1. Ti2Rh2Co2ZnAl in P-4m2, no. 115, P-4m2 ordered phase, 67% dissimilar pairs: SevenNet-l3i5 (machine-learned potential) ΔE relative to the P-4m2 ordered structure (100% unlike pairs) 87.09 meV/atom
2. ZrTiFe2Ir2Ga2 in I222: r²SCAN ΔE relative to the P-4m2 ordered structure (100% unlike pairs) 92.35 meV/atom
3. Ti2FeIr2CuGa2 in I-4, no. 82: r²SCAN (remark: doubtful: it includes the strain energy of another functional's geometry) ΔE relative to the P-4m2 ordered structure (100% unlike pairs) 51.03 meV/atom
4. Hf2Ir2Co2InGa in P-4m2, P-4m2 order with 67% unlike pairs: r²SCAN (remark: doubtful: it includes the strain energy of another functional's geometry) ΔE relative to the P-4m2 ordered structure (100% unlike pairs) 153.1 meV/atom
5. ZrTiPd2Si2 in P-4m2, P-4m2 order with 33% unlike pairs: PET-OMat-S (machine-learned potential) ΔE relative to the P-4m2 ordered structure (100% unlike pairs) 477.9 meV/atom
6. Ti2Ru2CoCuAl2 in P-4m2, no. 115, P-4m2 ordered phase, 33% dissimilar pairs: HSE06 (remark: doubtful: it includes the strain energy of another functional's geometry) ΔE relative to the P-4m2 ordered structure (100% unlike pairs) -26.42 meV/atom
7. Mn2IrCo2CuAl2 in I222, no. 23: vdW-DF2 (remark: doubtful: it includes the strain energy of another functional's geometry) ΔE relative to the P-4m2 ordered structure (100% unlike pairs) -3.504 meV/atom
8. Mg2HfZrRh2Ga2 in Fmm2, no. 42: HSE06 (remark: doubtful: it includes the strain energy of another functional's geometry) ΔE relative to the P-4m2 ordered structure (100% unlike pairs) 24.74 meV/atom
9. HfTiNi2Cu2In2 in I-4, no. 82: vdW-DF2 (remark: doubtful: it includes the strain energy of another functional's geometry) ΔE relative to the P-4m2 ordered structure (100% unlike pairs) 63.52 meV/atom